First-principles data

Tl2SrInI6 (space group R3) by r2SCAN+rVV10 -> effective mass of conduction electrons within the a–b plane 11 m₀, m$_e$* along c 8.9 m₀
Ti$_2$ON$_2$ (space group P1, No. 1) by DFT-r2SCAN -> electron effective mass m* along a direction tilted 6° from the reciprocal axis b* 0.83 m₀, effective electron mass at 2° to the c direction 0.93 m₀, m$_e$* at 19° from a 0.99 m₀
Rb$_3$Hg$_2$Cl$_7$ (space group I4/mmm, No. 139) by r2SCAN+rVV10 -> effective mass of conduction electrons within the a–b plane 0.33 m₀, m$_e$* along c 1.5 m₀
PtS$_6$Br$_2$ (space group P$\bar{1}$, No. 2) by r2SCAN+rVV10 -> electron effective mass at 16° from [1$\bar{1}$0] 0.46 m₀, electron effective mass at 12° from [11$\bar{1}$] 3.7 m₀, electron effective mass at 22° from [101] 10 m₀
BiZnF$_5$ (space group C2/c, No. 15) by DFT-r2SCAN -> m$_e$* along c 0.44 m₀, effective electron mass along a* 0.88 m₀, electron effective mass along [010] 1.0 m₀
Sr$_7$H$_{12}$Br$_2$ (space group P$\bar{6}$, No. 174) by DFT-r2SCAN -> effective mass of conduction electrons within the a–b plane 3.6 m₀, m$_e$* along c 2.4 m₀
Li$_3$Pu$_2$Br$_8$ (space group P$\bar{1}$, No. 2) by r2SCAN+rVV10 -> electron effective mass at 4° from the b axis 48 m₀
RbErZnTe3 (space group Cmcm) by r2SCAN+rVV10 -> m$_e$* along a 0.21 m₀, m$_e$* along c 1.0 m₀, electron effective mass along [010] 2.9 m₀
CsTl$_2$AcBr$_6$ (space group R3, No. 146) by r2SCAN+rVV10 -> effective mass of conduction electrons within the a–b plane 1.5 m₀, m$_e$* along c 1.3 m₀
K2Ag2PaSe4 (space group C2/m) by r2SCAN+rVV10 -> effective electron mass at 6° to the c direction 2.6 m₀, electron effective mass along [010] 3.7 m₀, m$_n$* at 6° to the bc-plane normal 16 m₀
Rb$_3$MgBr$_5$ (space group I4/mcm, No. 140) by r2SCAN+rVV10 -> effective mass of conduction electrons within the a–b plane 0.36 m₀, m$_e$* along c 0.35 m₀
C10H15N3O5 (space group P21) by r2SCAN+rVV10 -> effective electron mass along a* 4.8 m₀
C$_7$H$_{13}$NO$_8$ (space group P2$_1$, No. 4) by r2SCAN+rVV10 -> effective electron mass at 7° to the c direction 4.1 m₀, m$_n$* at 7° to the bc-plane normal 10 m₀
NaTl$_2$PuI$_6$ (space group R3, No. 146) by r2SCAN+rVV10 -> effective mass of conduction electrons within the a–b plane 24 m₀, m$_e$* along c 14 m₀
C$_{26}$H$_{22}$MnN$_{12}$ (space group P$\bar{1}$, No. 2) by r2SCAN+rVV10 -> electron effective mass at 4° from [1$\bar{1}$1] 3.1 m₀, electron effective mass at 10° from the b axis 16 m₀, electron effective mass at 11° from [10$\bar{1}$] 48 m₀
PdGeSbO$_6$ (space group C2/c, No. 15) by DFT-r2SCAN -> electron effective mass at 20° from [101] 0.52 m₀, electron effective mass at 11° from [10$\bar{1}$] 1.9 m₀, electron effective mass along [010] 2.8 m₀
Cs$_2$Pb$_2$S$_3$ (space group P2$_1$/c, No. 14) by r2SCAN+rVV10 -> effective electron mass at 3° to the c direction 0.34 m₀, electron effective mass along [010] 0.52 m₀, m$_n$* at 3° to the bc-plane normal 0.56 m₀
KTlSiTe$_2$S (space group C2/m, No. 12) by r2SCAN+rVV10 -> m$_e$* at 8° from a 0.45 m₀, electron effective mass m$_e$* at 8° from the (001) normal 1.8 m₀, electron effective mass along [010] 2.9 m₀
PbMgI$_4$ (space group C2/m, No. 12) by r2SCAN+rVV10 -> m$_e$* along c 0.27 m₀, electron effective mass along [010] 0.38 m₀, effective electron mass along a* 22 m₀
BaIrO$_4$ (space group P$\bar{1}$, No. 2) by DFT-r2SCAN -> electron effective mass m$_e$* at 36° from the (001) normal 8.5 m₀, electron effective mass at 35° from the b axis 35 m₀
AgMg$_2$Nb$_2$O$_8$ (space group P$\bar{1}$, No. 2) by DFT-r2SCAN -> electron effective mass at 3° from [01$\bar{1}$] 11 m₀, m$_n$* at 22° to the bc-plane normal 38 m₀
C$_3$H$_6$N$_2$O$_2$S (space group P2$_1$/c, No. 14) by r2SCAN+rVV10 -> effective electron mass at 22° to the c direction 2.0 m₀, electron effective mass along [010] 2.7 m₀, m$_n$* at 22° to the bc-plane normal 5.2 m₀
TlPdUSe$_3$ (space group Cmcm, No. 63) by r2SCAN+rVV10 -> m$_e$* along a 1.4 m₀, electron effective mass along [010] 7.2 m₀, m$_e$* along c 15 m₀
Rb2LiNbSe4 (space group Fddd) by r2SCAN+rVV10 -> m$_e$* along a 0.85 m₀, electron effective mass along [010] 1.8 m₀, m$_e$* along c 4.1 m₀
NdC6N9 (space group Cmcm, orthorhombic) by DFT-r2SCAN -> m$_e$* along c 1.0 m₀, electron effective mass along [010] 1.2 m₀, m$_e$* along a 3.3 m₀
Y$_2$ZrO$_5$ (space group Pnma, No. 62) by DFT-r2SCAN -> electron effective mass along [010] 0.64 m₀, m$_e$* along a 0.85 m₀, m$_e$* along c 0.97 m₀
Er2GeCl2 (space group P-3m1) by r2SCAN+rVV10 -> effective mass of conduction electrons within the a–b plane 0.21 m₀, m$_e$* along c 0.99 m₀
Pd$_2$N$_2$F$_3$ (space group C2/m, No. 12) by r2SCAN+rVV10 -> m$_e$* at 2° from a 0.46 m₀, electron effective mass m$_e$* at 2° from the (001) normal 6.8 m₀, electron effective mass along [010] 7.3 m₀
Cs$_2$PbCd$_2$Te$_4$ (space group C2/m, No. 12) by r2SCAN+rVV10 -> m$_e$* at 3° from a 0.26 m₀, electron effective mass along [010] 0.37 m₀, electron effective mass m$_e$* at 3° from the (001) normal 12 m₀
C$_{12}$H$_{11}$CuIN$_3$S$_2$ (space group P$\bar{1}$, No. 2) by r2SCAN+rVV10 -> m$_e$* at 16° from a 5.6 m₀, electron effective mass at 24° from [111] 10 m₀, electron effective mass at 15° from [01$\bar{1}$] 23 m₀
Na3LiPt2O6 (space group C2/m) by DFT-r2SCAN -> electron effective mass along [010] 1.1 m₀, electron effective mass m$_e$* at 15° from the (001) normal 1.5 m₀, m$_e$* at 15° from a 2.4 m₀
CuFe$_2$(PO$_4$)$_3$ (space group R$\bar{3}$c, No. 167) by r2SCAN+U -> effective mass of conduction electrons within the a–b plane 6.0 m₀, m$_e$* along c 3.0 m₀